DFT results

With r²SCAN+rVV10, we obtain for MgTi2S4 in R3m a density of 3.01 g/cm³, an energy above competing phases of 83 meV/atom, a cohesive energy of 5.02 eV/atom and a states at Fermi level of 0.29 per eV per atom.